With ωB97M-V//r²SCAN+rVV10, we obtain for butanethiol adsorbed on β-Si3N4(0001) with a mixed termination of Si-H at 6.0 nm⁻² and NH at 6.0 nm⁻² (1.50 nm² cell) (remark: not checked against measurements) a ΔE_ads for the molecularly adsorbed state (negative = stable) of -0.63 eV.

Calculations on HfCl4 adsorbed on a full inhibitor layer of acetic acid (bound by AcOH + OH* → C2H3O2* + H2O; 3.4 per nm²) on amorphous SiO2 with 4.1 OH/nm² (1.45 nm² cell) with HSE06-D3(BJ)//r²SCAN+rVV10 (remark: not checked against measurements; one patch of a glass that a learned potential made; the slab has a lower form) yield a ΔE_ads for the molecularly adsorbed state (negative = stable) of -1.37 eV.

With rev-vdW-DF2//r²SCAN+rVV10, we obtain for chlorotrimethylsilane adsorbed on clean ruthenium (0001) surface (1.01 nm² cell) (remark: this method missed its lab check on desorption) a ΔE_ads for the molecularly adsorbed state (negative = stable) of -0.68 eV.

With r²SCAN+rVV10, we obtain for bis(ethylbenzene)molybdenum adsorbed on a full inhibitor layer of butylphosphonic acid (bound by BuPO3H2 → PC4H10O3* + ½ H2; 5.6 per nm²), less one molecule per cell, on TiN(100) (clean surface) (1.78 nm² cell) (remark: not checked against measurements; its electronic state is in doubt) a ΔE_ads for the molecularly adsorbed state (negative = stable) of -0.58 eV.

With r²SCAN+rVV10, we obtain for triethylaluminium adsorbed on clean tungsten (110) surface (1.13 nm² cell) (remark: a lower, reacted state exists) a ΔE_ads for the molecularly adsorbed state (negative = stable) of -2.74 eV.

With HSE06-D3(BJ)//r²SCAN+rVV10, we obtain for (ethylcyclopentadienyl)(pyrrolyl)ruthenium adsorbed on amorphous HfO2 with 6.7 OH/nm² (1.19 nm² cell) (remark: not checked against measurements; one patch of a glass that a learned potential made) a ΔE_ads for the molecularly adsorbed state (negative = stable) of -2.12 eV.

Calculations on Mo(CO)6 adsorbed on a full inhibitor layer of benzotriazole (bound by benzotriazole + OH* → C6H4N3* + H2O; 3.6 per nm²) on amorphous Al2O3 with 7.2 OH/nm² (1.11 nm² cell) with rev-vdW-DF2//r²SCAN+rVV10 (remark: not checked against measurements; one patch of a glass that a learned potential made; the slab has a lower form) yield a ΔE_ads for the molecularly adsorbed state (negative = stable) of -0.48 eV.

With r²SCAN+rVV10, we obtain for tetrakis(dimethylamido)titanium adsorbed on clean copper (111) surface (0.88 nm² cell) (remark: crowded by its periodic images) a ΔE_ads for the molecularly adsorbed state (negative = stable) of -1.53 eV.

Calculations on aniline adsorbed on (2×1)-O/Mo(110) with 1/2 ML of O at 3-fold sites (1.12 nm² cell) with rev-vdW-DF2//r²SCAN+rVV10 (remark: not checked against measurements) yield a ΔE_ads for the molecularly adsorbed state (negative = stable) of -1.22 eV.

Calculations on TiI4 adsorbed on Si(100)-(2×1):H with one H per dimer atom (1.18 nm² cell) with r²SCAN+rVV10 (remark: not checked against measurements) yield a ΔE_ads for the molecularly adsorbed state (negative = stable) of -0.45 eV.

With HSE06-D3(BJ)//r²SCAN+rVV10, we obtain for HfCl4 adsorbed on a full inhibitor layer of aniline (bound by aniline + OH* → C6H6N* + H2O; 2.3 per nm²) on hydroxylated m-ZrO2(-111) surface (4.5 bridging OH/nm²) (1.33 nm² cell) (remark: not checked against measurements; includes a rearrangement of the surface) a ΔE_ads for the molecularly adsorbed state (negative = stable) of -1.93 eV.

Calculations on tricarbonyl(1,3-cyclohexadiene)ruthenium adsorbed on Mo native oxide, modeled as a-MoO3 with 4.1 OH/nm² (1.46 nm² cell) with rev-vdW-DF2//r²SCAN+rVV10 (remark: not checked against measurements; an electron probably moves on adsorption; one patch of a glass that a learned potential made) yield a ΔE_ads for the molecularly adsorbed state (negative = stable) of -0.88 eV.